* Mg2Zr2Ag (space group I4/mmm): DFT (r2SCAN) ρ<sub>calc</sub> 5.33 g cm⁻³, E<sub>hull</sub> (compound itself excluded from the hull) 2 meV per atom, cohesive energy per atom 3.63 eV/atom, Fermi-level density of states 0.64 per eV per atom
* BaV<sub>8</sub>O<sub>21</sub> (space group P-1, No. 2), Si<sub>V</sub> defect: the study of a defect (r2SCAN, against HSE06's band edges) E<sub>f</sub>(defect) at E<sub>F</sub> = (E<sub>V</sub> + E<sub>C</sub>)/2 for the most favorable chemical potentials 2.00 eV
* CdAl<sub>4</sub>Sb<sub>4</sub>S (space group R3m, No. 160): r2SCAN+rVV10 enthalpy of formation -0.4 eV/atom
* HfSnO<sub>4</sub> (space group P2/c, No. 13), carriers: electrons: hybrid DFT (HSE06) smallest vertical energy difference, up to 5 eV, between the electron band and the next band near the conduction band edge in HSE06 1.23 eV